Calculated properties

(10$\bar{1}$0)-oriented SnGe surface (space group P$\bar{3}$m1), slab thickness 3.7 Å, H-passivated by revPBE+D3(BJ) => CBM depth below vacuum 3.90 eV
(11$\bar{2}$0)-oriented Cd$_{3}$S$_{2}$Se surface (space group P3m1), thickness t = 6.4 Å by HSE06@PBE => CBM depth below vacuum 3.99 eV
MgO (magnesia), (001) surface slab, ~8 Å thick, outermost Mg replaced by Zn by DFT-LDA => CBM depth below vacuum 3.76 eV
(11$\bar{2}$0)-oriented ZnMgO$_{2}$ surface (space group P3m1), thickness t = 6.5 Å by DFT (PBEsol) => CBM depth below vacuum 3.65 eV
(010)-oriented double perovskite TaLa$_{2}$LiO$_{6}$ surface, thickness t = 5.8 Å by DFT (PBEsol) => CBM depth below vacuum 1.83 eV
AlGaInAs$_{3}$, (010) surface slab, thickness ≈ 10 Å, indexed as {100} in the underlying tetragonal cell, Sb substituted for the outermost As by PW91 => CBM depth below vacuum 4.12 eV
(11$\bar{2}$0)-oriented AlGaAsSb surface (space group P3m1), thickness t = 4.2 Å by DFT (PBEsol) => CBM depth below vacuum 3.79 eV
indium gallium aluminum nitride In₂GaAlN₄ (space group P3m1), (112̄0) surface, 6.7 Å slab by HSE06@PBE => CBM depth below vacuum 4.32 eV
WSTe (space group R3m), atomically thin sheet, 2 ML by r²SCAN+rVV10 (remark: doubtful) => CBM depth below vacuum 3.05 eV
(001)-oriented rock-salt cesium chloride surface (space group Fm$\bar{3}$m), thickness t = 10.6 Å by hybrid DFT (HSE06) => CBM depth below vacuum 0.98 eV
(100)-oriented PtK$_{2}$H$_{4}$ surface (space group I4/mmm), thickness t = 14.2 Å by DFT (PBEsol) => CBM depth below vacuum 2.53 eV
ZrO2, (001) film, about 8 Å thick, with Ge for the outermost Zr by DFT (PBE) => CBM depth below vacuum 4.47 eV
(010)-oriented Ge$_{2}$STe surface (space group Cm), thickness t = 4.0 Å by hybrid DFT (HSE06) => CBM depth below vacuum 3.75 eV
SnO$_{2}$ (stannic oxide) (space group P3$_{2}$21), (0001) surface plane, thickness t = 10.6 Å by DFT-LDA => CBM depth below vacuum 5.79 eV; vs observed: SnO2 (P42/mnm): electron affinity = 4.45 eV
B2O3 (space group R-3c), sheet, 3 layers by r²SCAN+rVV10 => CBM depth below vacuum 1.92 eV
(110)-oriented GeSiO$_{4}$ surface (space group I4$_{1}$md), thickness t = 8.6 Å by PBE0@PBE => CBM depth below vacuum 4.57 eV